Calculated properties

r²SCAN shifted to the HSE06 gap run on Li2Pd2ScSn2Y (#115) finished: ordinary refractive index at 589 nm = 4.69, refractive index along the c axis at 589 nm = 4.67